DFT results

r2SCAN+rVV10 run on monoclinic InSb2Se4Br (C2/m) finished: B_0 = 31 GPa
r2SCAN run on trigonal CaAlTeO6 (P-31c) finished: B_0 = 112 GPa
r2SCAN run on monoclinic Zr5TiIr6 (C2/m) finished: B_0 = 204 GPa
r2SCAN+rVV10 run on rhombohedral Ti3IrTe8 (R-3m) finished: B_0 = 30 GPa